Crystal, Space group, Theory, Result
CaPdLiZn, R3m, WC, D(E) averaged from about 0.2 eV below to about 0.2 eV above EF 0.459 states/eV per atom; average Fermi velocity 6.222 10⁵ m/s
ordered In₀.₅Al₁.₅NAs, P3m1, HSE06, D(E) averaged from about 0.2 eV below to about 0.2 eV above EF 0.056 states/eV per atom